According to RPBE+D3, In2Ga2AlSb3As2 in Cm (remark: doubtful: it includes the strain energy of another functional's geometry) has a mixing enthalpy with respect to Cm In2Ga2AlSb5 and Cm In2Ga2AlAs5 of 14.36 meV atom⁻¹.